Si2C3 (space group Imma), +0.8% biaxial strain parallel to (010) by r²SCAN+D3(BJ) -> energy relative to the unstrained cell 2.719 meV/atom, mean in-plane stress, positive in tension 4.981 GPa
ordered ZnS0.5Se0.5 (space group Cm), -1% uniaxial strain parallel to [100] by MACE-MPA-0 (machine-learned potential) -> energy relative to the unstrained cell 0.572 meV/atom, uniaxial stress, positive in tension -0.828 GPa